Computed values

Formula	Case	Functional	Remark	Adiabatic electron affinity [eV]	Anion vertical detachment energy [eV]
gaseous AsH(NEt2)2	name: bis(diethylamino)arsine	r2SCAN-D4//ωB97X-D3(BJ)	not checked against measurements; the ion is at best metastable	-0.26	0.81